First-principles data

* BaIr4Bi12 (No. 204), (110) facet: r²SCAN+rVV10 γ_surf 0.88 J/m²